optB88-vdW//rev-vdW-DF2 run on the reaction Mo((CH3)3CN)2(N(CH3)2)2* → Mo((CH3)3CN)2(CH3NCH2)(N(CH3)2)* + H* on Mo(110) precovered with 3.4 N(CH3)2 per nm², 1.75 nm² cell (remark: the same calculation in rev-vdW-DF2 missed its lab check on clean surfaces' barriers; the layer rearranges into a higher form than its reference, and a lower one may exist; it binds differently on the clean surface) finished: ETS(covered) − ETS(clean), both relative to the gas phase = 4.54 eV
rev-vdW-DF2 run on reaction Rh(acac)3* → Rh(acac)2* + acac* on Rh(111) precovered with 3.8 NH per nm², 1.57 nm² cell, acac: acetylacetonate (remark: this method missed its lab check on clean surfaces' barriers; only an estimate, as no saddle converged; the clean surface's value is doubtful) finished: ETS(covered) − ETS(clean), both relative to the gas phase = 1.44 eV
RPBE//rev-vdW-DF2 run on reaction Ru(PhEt)(chd)* → Ru(cyclo[C(CHCH3)CHCHCHCHCH])(chd)* + H* on Ru(0001) precovered with 7.5 O per nm², 1.59 nm² cell, PhEt: ethylbenzene, chd: 1,3-cyclohexadiene finished: ETS(covered) − ETS(clean), both relative to the gas phase = 0.67 eV
r²SCAN+rVV10//rev-vdW-DF2 run on surface dissociation step H2(ad) → 2 H(ad) on iridium(111) with a pre-existing fluorine coverage of 7.8 atoms per nm², surface cell area 1.03 nm² (remark: the same calculation in rev-vdW-DF2 missed its lab check on clean surfaces' barriers; it binds differently on the clean surface; the clean surface's value is doubtful) finished: ETS(covered) − ETS(clean), both relative to the gas phase = -0.84 eV
RPBE//rev-vdW-DF2 run on MoO2Cl2(ads) → MoO2Cl(ads) + Cl(ads) on MoSi2(112) (tetragonal, Si termination, O precoverage 12.1 nm⁻²), surface cell area 1.24 nm² (remark: the layer has a lower arrangement that the search missed; the saddle has no imaginary mode on a rigid slab; the surface itself rearranges; the layer rearranges into a higher form than its reference, and a lower one may exist; may include a further rebuilding of the surface; DFT didn't follow the whole path; it binds differently on the clean surface) finished: ETS(covered) − ETS(clean), both relative to the gas phase = 3.95 eV
RPBE//rev-vdW-DF2 run on reaction Al(CH3)3* → Al(CH3)2* + CH3* on Al-terminated RuAl(100) precovered with 2.5 acac per nm², 1.61 nm² cell, acac: acetylacetonate (remark: it binds differently on the clean surface; the clean surface's cell may differ in width) finished: ETS(covered) − ETS(clean), both relative to the gas phase = 1.48 eV